Calculated properties

Compound  Symmetry  Case  Functional  Remark  Result
YSc2InN4  Pmmm  -  DFT (PBEsol)  doubtful  hole mass (harmonic mean over directions) 0.573 m_e
RbK5P2  P3m1, #156  -  DFT (PBEsol)  doubtful: the gap is so narrow that the bands may be inverted  hole mass (harmonic mean over directions) 1.572 m_e
RaCaScNbO6  F-43m, #216  -  DFT (PBEsol)  doubtful  hole mass (harmonic mean over directions) 1.375 m_e
LiTaPtZn  F-43m, #216  -  r2SCAN meta-GGA  -  hole mass (harmonic mean over directions) 0.333 m_e; shear modulus (Hill average) 79.86 GPa; Young's modulus (Hill average) 207.6 GPa; elastic constant C11 222.9 GPa; elastic constant C12 148.0 GPa
C7H7ClO4  P-1, #2  -  r2SCAN+D3(BJ)  doubtful  hole mass (harmonic mean over directions) 5.072 m_e
CaBi2ZrO6  P-6m2, #187  -  DFT (PBEsol)  -  hole mass (harmonic mean over directions) 1.265 m_e
CsAlTe2  Ama2, #40  -  r2SCAN meta-GGA  doubtful  hole mass (harmonic mean over directions) 1.498 m_e
C10H14MgN4O8  P-1, #2  at p = 3 GPa  OFR2  doubtful  hole mass (harmonic mean over directions) 8.214 m_e
KRb3Li4Te4  I4mm, #107  -1% equibiaxial strain in (001)  WC  doubtful  hole mass (harmonic mean over directions) 0.745 m_e
double perovskite LiLa2NbO6  -  +0.5% uniaxial strain parallel to [001]  DFT (PBEsol)  doubtful  hole mass (harmonic mean over directions) 2.365 m_e
Cs3Rb2CuBiSb  R3m  at 4 GPa  BEEF-vdW  -  hole mass (harmonic mean over directions) 0.977 m_e
C7H11NO4  P2_1, #4  -  r2SCAN+D3(BJ)  doubtful  hole mass (harmonic mean over directions) 4.283 m_e
MgMn2O8  P-3m1, #164  -  HSE06+D3(BJ)  doubtful  hole mass (harmonic mean over directions) 2.912 m_e
C6BrI2N3O6  C2, #5  -  rVV10  -  hole mass (harmonic mean over directions) 1.725 m_e
As2S3  P2_1/m, #11  keeping the Sb2S3 lattice  r2SCAN+D4  -  hole mass (harmonic mean over directions) 0.381 m_e; median energy of the optical transitions 1.962 eV
CsRbLiSb  P21/m  -  DFT (PBEsol)  doubtful  hole mass (harmonic mean over directions) 1.620 m_e